DFT results

amorphous In-Ga oxide (In:Ga = 3:1), O atom (bonded to 1 In and 2 Ga at 1.82 to 2.25 Å), defect-free, quenched sample 2; LAK on r²SCAN geometries (remark: such values missed their lab check; a learned potential made the glass); ¹⁷O quadrupole coupling constant (C_Q): 4.89 MHz
Σ75 (7-51)[11-2] symmetric tilt grain boundary in CsCl-type IrAl; PBEsol with spin–orbit coupling + Landauer transport (remark: the same calculation in r2SCAN missed its lab check on pure metals' clean boundaries; may not be converged); specific resistance: 7.60 fΩ m²; ⟨R⟩, average electron reflection probability: 70.0 %; specific Landauer conductance (per unit area): 0.09218 ×10¹⁵ S/m²
N_O defect in a-In-Ga-Zn-O with a cation ratio of In:Ga:Zn = 2:2:1, at the oxygen site bound to gallium at 1.86 and 1.92 Å and to indium at 2.17 Å before defect formation; HISS (remark: a learned potential made the glass; not checked against measurements, and a related check on crystals missed; a single hole may be bound too weakly; one site in one model); (+/0) donor level below the conduction band: 1.79 eV; (0/-) acceptor level below the conduction band: 1.29 eV; (+/0) donor level above the valence band: 1.64 eV; (0/-) acceptor level above the valence band: 2.15 eV
bare W(110) surface, reaction Ru(PhEt)(Et-chd) → Ru(PhEt)* + Et-chd* (Ru(PhEt)(Et-chd) = (1-ethyl-1,4-cyclohexadiene)(ethylbenzene)ruthenium), 1.13 nm² supercell, gas pressure 10 Pa; transition-state theory on optB88-vdW//r²SCAN+rVV10 (remark: r2SCAN+rVV10 missed its lab check on sticking probabilities; crowded by its periodic images; from a constrained structure, not a true saddle; the adsorbed molecule has a nearly broken bond; with estimated vibrations); log10 of the net rate per site in s⁻¹ at 150 °C, ignoring competing reactions: 4.2; log10 of the net rate per site in s⁻¹ at 250 °C, ignoring competing reactions: 4.1; log10 of the net rate per site in s⁻¹ at 350 °C, ignoring competing reactions: 4.1; log10 of the net rate per site in s⁻¹ at 450 °C, ignoring competing reactions: 4.0